Crystal	Space group	Theory	Result
Hf2Ti3Fe	R-3m	optPBE-vdW	density of states within about 0.2 eV of the Fermi energy 1.063 states/eV per atom
MoSSe3Sn	Pm	rVV10	E_form -0.36 eV per atom
iron oxide Fe6O	P-31m	vdW-DF-cx	magnetization M 2.17 μB/atom
cadmium aluminum oxide CdAl2O4	Imma	DFT (r2SCAN)	theoretical Eg 2.87 eV